DFT results

- CoCu3 (P4/mmm): DFT-PBE net magnetic moment 0.41 μB/atom
- B2 RuHf (Pm-3m): LAK calculated band gap 0.00 eV
- Sn2TaHfS8, 2D slab, biaxial in-plane strain ε = +0.75%: PET-OMat-S (machine-learned potential) energy relative to the unstrained cell 1.107 meV/atom, mean in-plane stress, positive in tension 0.595 N/m
- Ga2In2P2SbAs (Pm), ordered Pm structure with 62% unlike-atom pairs: DFT (r2SCAN) calculated band gap 0.32 eV
- NbSeTe (P3m1): DFT (LDA) (remark: doubtful: it includes the strain energy of another functional's geometry) formation energy -0.65 eV/atom
- Sn2SSe (Pmm2): PET-OMAD-S (machine-learned potential) volume 25.2 Å³/atom
- cubic Ti2MgO4, under an applied pressure of 5 GPa: DFT (r2SCAN) lattice constant a 8.391 Å, density 4.138 g/cm³, mean distance to the nearest neighbour 1.958 Å, shortest distance from Ti to its first shell of neighbours 2.036 Å, longest distance from Ti to its first shell of neighbours 2.036 Å, change in volume -2.490 %; vs experiment: Ti2MgO4 (spinel, Fd-3m) at ambient pressure: a = 8.474 Å (powder), density = 4.05 g/cm³ (pycnometry)
- RhHf2 (I4/mcm): DFT (r2SCAN) density 13.17 g/cm³, mean distance to the nearest neighbour 2.762 Å, lattice constant a 6.401 Å, lattice constant c 5.663 Å, mean distance from the Hf site to its 15 nearest neighbours 3.216 Å